First-principles data

Fr2MoOCl5(100) [I4mm] (film 3.6 angstroms in thickness) was studied in HSEsol, where its ionization potential (IP) equals 6.52 eV.

Within N12-SX, K2CaBr4(100) [C2/m] (film 6.1 angstroms in thickness) is found to have an ionization potential (IP) of 6.64 eV.